First-principles data

At the RPBE level, a (001)-oriented tetragonal CuGeAs2 surface (space group No. 122) (remark: on (001), next to As, Cu and Ge) shows a dissociation barrier of adsorbed O2 (RPBE) of 0.06 eV.

At the RPBE level, a (110)-oriented cubic Pd13Te3 surface (space group No. 227) (remark: on the Pd4Te side of (110), next to Pd) shows a dissociation barrier of adsorbed O2 (RPBE) of 0.337 eV, a RPBE dissociative adsorption energy of O2 (adjacent fragments) of -1.85 eV and a RPBE energy of the O2 dissociation transition state relative to the gas-phase molecule and clean surface of -0.05 eV.

According to RPBE, a (103)-oriented triclinic Pd13B2 surface (space group No. 2) (remark: on (103), next to Pd) has a dissociation barrier of adsorbed O2 (RPBE) of 0.218 eV and a RPBE dissociative adsorption energy of O2 (adjacent fragments) of -1.37 eV.

At the RPBE level, the (301) surface of Cu8Si (space group I4/mmm) (remark: on (301), next to Cu) shows a dissociation barrier of adsorbed O2 (RPBE) of 0.15 eV and a RPBE dissociative adsorption energy of O2 (adjacent fragments) of -2.84 eV.

At the RPBE level, the (0001) surface of LaRh3PtB (space group P6/mmm) (remark: on the LaPt2 side of (0001), next to La and Pt) shows a dissociation barrier of adsorbed O2 (RPBE) of 0.04 eV, a RPBE energy of the O2 dissociation transition state relative to the gas-phase molecule and clean surface of -1.93 eV and a RPBE dissociative adsorption energy of O2 (adjacent fragments) of -3.49 eV.

At the RPBE level, a (001)-oriented orthorhombic Bi3Rh surface (space group No. 62) (remark: on (001), next to Bi) shows a dissociation barrier of adsorbed O2 (RPBE) of 0.39 eV and a RPBE dissociative adsorption energy of O2 (adjacent fragments) of -2.53 eV.

According to RPBE, the (01-12) surface of L11 PtCu (space group R-3m) (remark: on (01−12), next to Cu and Pt) has a dissociation barrier of adsorbed O2 (RPBE) of 0.53 eV, a dissociative adsorption barrier of gas-phase O2 (RPBE) of 0.06 eV, a RPBE dissociative adsorption energy of O2 (adjacent fragments) of -1.31 eV and a RPBE energy of the O2 dissociation transition state relative to the gas-phase molecule and clean surface of 0.059 eV.

At the RPBE level, a (101)-oriented L10 PdMn surface (remark: on (101), next to Mn and Pd) shows a dissociation barrier of adsorbed O2 (RPBE) of 0.122 eV, a RPBE dissociative adsorption energy of O2 (adjacent fragments) of -2.39 eV and a RPBE energy of the O2 dissociation transition state relative to the gas-phase molecule and clean surface of -1.23 eV.